First-principles data

With HSE, we obtain for defect complex of Sn_In and H near the interface of amorphous HfO2 on amorphous In3GaZn2O8 (3.1 Å from interface 1 on the amorphous In3GaZn2O8 side) (remark: one site in one model; not checked against measurements) a passivation reaction energy at the midgap Fermi level of amorphous In3GaZn2O8, chemical potential set by H2 molecules (negative if exothermic) of -1.40 eV.
Calculations on Si in place of Ga with additional H near the interface of amorphous SiO2 atop amorphous InGaZnO4 in model 2 (4.2 Å from interface 1 on the amorphous InGaZnO4 side) with r²SCAN (remark: one site in one model; not checked against measurements) yield a passivation reaction energy at the midgap Fermi level of amorphous InGaZnO4, chemical potential set by H2 molecules (negative if exothermic) of -1.01 eV.
Calculations on a Si dangling bond (backed by two C and one N) with added H near the interface of nitrided SiO2 on 4H-SiC(11-20) (0.7 Å into the 4H-SiC from interface 1) with r²SCAN (remark: one site in one model; a lower structure may be missing; the same calculation in HSE06 missed its lab check) yield an energy of the passivation reaction with atoms taken from or returned to H2 molecules, for a Fermi level in the middle of the 4H-SiC band gap (negative when exothermic) of -1.63 eV.
Calculations on missing O atom with 2 H atoms added, near the boundary of amorphous HfO2 on amorphous InGaZn4O7 (0.9 Å from interface 2 on the amorphous InGaZn4O7 side) with HISS (remark: one site in one model; a nearby site is lower; a lower state of another sort isn't counted; a lower structure may be missing; the passivant doesn't stay bonded at the defect; not checked against measurements) yield a passivation reaction energy at the midgap Fermi level of amorphous InGaZn4O7, chemical potential set by H2 molecules (negative if exothermic) of -3.65 eV.
Calculations on an O vacancy with added 2 H near the interface of amorphous HfO2 on amorphous InGaZnO4 (5.7 Å into the amorphous HfO2 from interface 1) with HISS (remark: one site in one model; a lower structure may be missing; the passivant doesn't stay bonded at the defect; includes a wider rearrangement of the stack; not checked against measurements) yield a passivation reaction energy at the midgap Fermi level of amorphous InGaZnO4, chemical potential set by H2 molecules (negative if exothermic) of -4.56 eV.
With HISS, we obtain for an O vacancy with added H near the interface of amorphous Al2O3 on amorphous InGa3Zn2O8 (2.0 Å into the amorphous Al2O3 from interface 1) (remark: one site in one model; includes a wider rearrangement of the stack; an unsure charge correction; a lower structure may be missing; the passivant doesn't stay bonded at the defect; not checked against measurements) a passivation reaction energy at the midgap Fermi level of amorphous InGa3Zn2O8, chemical potential set by H2 molecules (negative if exothermic) of -2.99 eV.
Calculations on a regular Si-Si bond with added H near the interface of SiO2 on Si(001) (model 3) (1.6 Å into the Si from interface 1) with HISS (remark: one site in one model; the passivant doesn't stay bonded at the defect; the defect moves or rebonds away from this site; not checked against measurements) yield an energy of passivation with H2 molecules as the source or sink of atoms (EF midway between the Si VBM and CBM, negative if exothermic) of 0.39 eV.
With HISS, we obtain for defect complex of Cu_Ga and H near the interface of amorphous Al2O3 on amorphous InGaZnO4 (1.9 Å from interface 1 on the amorphous InGaZnO4 side) (remark: one site in one model; includes a wider rearrangement of the stack; its depth differs with its charge; not checked against measurements) a passivation reaction energy at the midgap Fermi level of amorphous InGaZnO4, chemical potential set by H2 molecules (negative if exothermic) of -2.42 eV.